Computed values

YPtSn (space group P63mc) / optB86b-vdW / ΔE$_{f}$: -1.06 eV per atom
Ga$_{4}$SiGeTe$_{2}$ (space group I$\bar{4}$) / PET-OMat-S (machine-learned potential) / ΔE$_{f}$: -0.17 eV per atom
Ru$_{2}$CuAl (space group Fm$\bar{3}$m) / r2SCAN meta-GGA / ΔE$_{f}$: -0.10 eV per atom
MgCu3B (space group Pm-3m) / DFT-LDA / ΔE$_{f}$: 0.06 eV per atom
InGaPAs (space group P222$_{1}$) / r2SCAN meta-GGA / ΔE$_{f}$: -0.40 eV per atom
ordered Mg$_{0.5}$Hg$_{0.5}$S (space group R$\bar{3}$m) / HSE06 hybrid DFT / ΔE$_{f}$: -0.83 eV per atom
CaGa$_{2}$S$_{4}$ (space group Cccm) / DFT-LDA (remark: doubtful: it includes the strain energy of another functional's geometry) / ΔE$_{f}$: -1.23 eV per atom
AlB2-type ZrB2 (space group P6/mmm) / TM / ΔE$_{f}$: -1.11 eV per atom [experiment: formation enthalpy -322.59 kJ/mol, or -1.1145 eV/atom (298 K)]
EuAl$_{2}$GaSi (space group I4mm) / DFT (PBEsol) / ΔE$_{f}$: -0.42 eV per atom
NiGe (space group P4/nmm) / HSE06 hybrid DFT / ΔE$_{f}$: -0.24 eV per atom
AgGeP (space group R3m) / r2SCAN meta-GGA / ΔE$_{f}$: 0.22 eV per atom
MnAlSn (space group I4mm) / DFT-LDA / ΔE$_{f}$: 0.08 eV per atom
ZrPt2 (space group Immm) / PET-MAD-S 1.6 (machine-learned potential) / ΔE$_{f}$: -1.07 eV per atom
In$_{4}$AuSb$_{5}$ (space group I$\bar{4}$) / PET-MAD-S 1.6 (machine-learned potential) / ΔE$_{f}$: -0.11 eV per atom
Zr8Sn3Ge (space group P422) / DFT (PBEsol) / ΔE$_{f}$: -0.57 eV per atom
ordered Mg$_{0.75}$Zn$_{0.25}$Au (space group P4/mmm) / DFT (PBEsol) / ΔE$_{f}$: -0.51 eV per atom
Li$_{2}$Ga$_{2}$S$_{3}$Se (space group C2) / rMS-RPBEl / ΔE$_{f}$: -0.97 eV per atom
Sn$_{2}$Pb$_{3}$Si$_{3}$ (space group Cmm2) / SG4 / ΔE$_{f}$: 0.35 eV per atom
Ga$_{3}$AlP$_{2}$Bi$_{2}$ (space group Amm2) / r2SCAN+D3(BJ)-ATM (remark: doubtful: it includes the strain energy of another functional's geometry) / ΔE$_{f}$: -0.16 eV per atom
MoZrCrRu (space group P4mm) / LAK (remark: doubtful: it includes the strain energy of another functional's geometry) / ΔE$_{f}$: 0.06 eV per atom
LuInGa$_{2}$N$_{4}$ (space group P3m1) / PET-OMat-S (machine-learned potential) / ΔE$_{f}$: -0.57 eV per atom
Ga3AlN3Sb (space group R3m) / HSE06 hybrid DFT (remark: doubtful: it includes the strain energy of another functional's geometry) / ΔE$_{f}$: -0.06 eV per atom
SnPtS$_{2}$Te$_{2}$ (space group P2/m) / rVV10 (remark: doubtful: it relaxed to a cell whose proportions differ from the given one's by over 8%) / ΔE$_{f}$: -0.36 eV per atom
CuAu-type In$_{0.5}$Ga$_{0.5}$P / HSE06 hybrid DFT (remark: doubtful: it includes the strain energy of another functional's geometry) / ΔE$_{f}$: -0.39 eV per atom